Calculated properties

formula  case  theory  density of states within about 0.4 eV of the Fermi level [states/eV per atom]
Ti3C2Si MAX phase  +2.4% biaxial strain in the (0001) plane, other dimensions held  r²SCAN  0.305